Calculated properties

BaFeSO6 [P312] | TASK (remark: doubtful) | m$_h$* (harmonic average over directions) 3.794 m0
BaMg$_2$H$_6$ [#123] | EV93 (remark: doubtful) | m$_h$* (harmonic average over directions) 0.783 m0
Sr$_3$SnSe$_4$ [#65] | TM | m$_h$* (harmonic average over directions) 0.769 m0
Sr4TeS3 [Pm-3m] | rSCAN | m$_h$* (harmonic average over directions) 0.472 m0